Calculated properties

With ωB97M-V//PBE0-D3(BJ), we obtain for gaseous VCl3(NCO) a ground-state spin multiplicity of 2.
With ωB97M-V//PBE0-D3(BJ), we obtain for gaseous PbBr3 a ground-state spin multiplicity of 2.
Calculations on gaseous Co(MeCp)2⁺ (cation of: bis(methylcyclopentadienyl)cobalt) with ωB97M-V//ωB97X-D3(BJ) yield a ground-state spin multiplicity of 1.
With ωB97M-V//ωB97X-D3(BJ), we obtain for gaseous IrH(NH2)Cl3 (remark: a ground state's spin is unsure) a ground-state spin multiplicity of 1.
With ωB97M-V//PBE0-D3(BJ), we obtain for gaseous CrF a ground-state spin multiplicity of 6.
With ωB97M-V//ωB97X-D3(BJ), we obtain for gaseous TiF(OH)2⁻ (anion of: fluorodihydroxotitanium) a ground-state spin multiplicity of 1.
With ωB97M-V//ωB97X-D3(BJ), we obtain for gaseous TiCl(NH2)2⁻ (anion of: diamidochlorotitanium) (remark: a ground state's spin is unsure) a ground-state spin multiplicity of 3.
With ωB97M-V//ωB97X-D3(BJ), we obtain for gaseous RuF6⁺ (cation of: ruthenium hexafluoride) (remark: a ground state's spin is unsure; the ion may have a lower form) a ground-state spin multiplicity of 4.
Calculations on gaseous Si(NMe2)2(NEtMe)⁺ (cation of: bis(dimethylamido)(ethylmethylamido)silicon) with ωB97M-V//ωB97X-D3(BJ) yield a ground-state spin multiplicity of 1.
Calculations on gaseous Mo(NtBu)2Me⁻ (anion of: bis(tert-butylimido)(methyl)molybdenum) with ωB97M-V//ωB97X-D3(BJ) (remark: a ground state's spin is unsure) yield a ground-state spin multiplicity of 1.
Calculations on gaseous CrI2⁺ (rearranged, cation of: chromium diiodide) with ωB97M-V//ωB97X-D3(BJ) yield a ground-state spin multiplicity of 6.
Calculations on gaseous Si(NMe2)(OH) (name: (dimethylamido)(hydroxo)silicon) with ωB97M-V//ωB97X-D3(BJ) yield a ground-state spin multiplicity of 1.
Calculations on gaseous WF2(OH)⁺ (cation of: difluoro(hydroxo)tungsten) with ωB97M-V//ωB97X-D3(BJ) (remark: a ground state's spin is unsure; spin-contaminated) yield a ground-state spin multiplicity of 1.
With ωB97M-V//ωB97X-D3(BJ), we obtain for gaseous W(SiH3)Cl4 a ground-state spin multiplicity of 2.
With ωB97M-V//ωB97X-D3(BJ), we obtain for gaseous VOBr (name: bromooxovanadium) a ground-state spin multiplicity of 3.
With ωB97M-V//ωB97X-D3(BJ), we obtain for gaseous MnOBr2 (name: dibromooxomanganese) a ground-state spin multiplicity of 4.
Calculations on gaseous Re(O)Me⁺ (cation of: methyloxorhenium) with ωB97M-V//ωB97X-D3(BJ) (remark: a ground state's spin is unsure) yield a ground-state spin multiplicity of 4.
With ωB97M-V//PBE0-D3(BJ), we obtain for gaseous RhCp(cod) (cod: 1,5-cyclooctadiene) a ground-state spin multiplicity of 1.
With ωB97M-V//ωB97X-D3(BJ), we obtain for gaseous CH2 (name: methylene) a ground-state spin multiplicity of 3.
With ωB97M-V//ωB97X-D3(BJ), we obtain for gaseous TiCpH⁺ (cation of: (cyclopentadienyl)hydridotitanium) a ground-state spin multiplicity of 2.
With ωB97M-V//ωB97X-D3(BJ), we obtain for gaseous SnH2(tBu)⁺ (cation of: (tert-butyl)dihydridotin) a ground-state spin multiplicity of 1.
With ωB97M-V//ωB97X-D3(BJ), we obtain for gaseous CrF5⁺ (in loosely held pieces, cation of: chromium pentafluoride) (remark: a ground state's spin is unsure; spin-contaminated) a ground-state spin multiplicity of 1.
Calculations on gaseous MoCp(NH2)⁺ (cation of: amido(cyclopentadienyl)molybdenum) with ωB97M-V//ωB97X-D3(BJ) yield a ground-state spin multiplicity of 4.
Calculations on gaseous Hf(NMe2)⁺ (cation of: (dimethylamido)hafnium) with ωB97M-V//ωB97X-D3(BJ) yield a ground-state spin multiplicity of 1.